First-principles data

1. C$_{12}$H$_{18}$O$_4$ [P$\bar{1}$]: r²SCAN+rVV10 hole effective mass m$_h$* at 15° to the [1$\bar{1}$0] axis 15 m_e, hole effective mass m$_h$* at 25° to the [111] axis 27 m_e, hole mass 16° off the c-axis 37 m_e